{"compound": "SrLaGa4", "space_group": "P6/mmm", "method": "DFT (r2SCAN)", "La quadrupolar coupling magnitude [MHz]": 27.7, "frequency of the uppermost La NQR line [MHz]": 5.94, "Ga-site Vzz [×10²¹ V/m²]": 1.99, "gallium electric field gradient (EFG) asymmetry parameter": 0.00, "Ga quadrupolar coupling magnitude [MHz]": 8.25, "frequency of the uppermost Ga NQR line [MHz]": 4.12}